Within r2SCAN + Landauer transport, the O impurity in a Σ13 [001](510) symmetric tilt boundary of BCC Mo (interstitial, 1.32 solute atoms per nm²) (remark: this method missed its lab check on pure metals' clean boundaries; may not be converged) is found to have an impurity-induced excess boundary resistance (resistance × area) of 0.115 fΩ m², an areal resistance of 0.703 fΩ m², a mean electron reflection probability of 46.4 % and a Landauer–Büttiker conductance per unit area of 0.6608 ×10¹⁵ S/m².
chlorine at a Σ5 coincidence-site-lattice symmetric tilt boundary in fcc Cu, (310) plane and [001] tilt axis (substituting for Cu, 1.24 solute atoms per nm²) was studied in PBEsol + Landauer transport (remark: the same calculation in r2SCAN missed its lab check on pure metals' clean boundaries), where its impurity-induced excess boundary resistance (resistance × area) equals 0.161 fΩ m², its areal resistance equals 0.313 fΩ m², its mean electron reflection probability equals 26.4 % and its Landauer–Büttiker conductance per unit area equals 0.8443 ×10¹⁵ S/m².
Al at the (10-13)[1-210] symmetric tilt grain boundary in hcp Ru (substituting for Ru, 2.25 solute atoms per nm²) was studied in LAK + Landauer transport (remark: the same calculation in r2SCAN missed its lab check on pure metals' clean boundaries; may not be converged), where its impurity-induced excess boundary resistance (resistance × area) equals 0.161 fΩ m², its areal resistance equals 0.479 fΩ m², its mean electron reflection probability equals 45.8 % and its Landauer–Büttiker conductance per unit area equals 0.9558 ×10¹⁵ S/m².